* Ag2 Bi1 In1 S4 (space group No. 31): r2SCAN+rVV10 centre of gravity of the occupied In 5s states with respect to the top of the valence band -6.85 eV, n(In 5p) per atom summed over filled states 1.6, n(S 3p) per atom summed over filled states 4.8, centre of gravity of the occupied S 3p states with respect to the top of the valence band -2.75 eV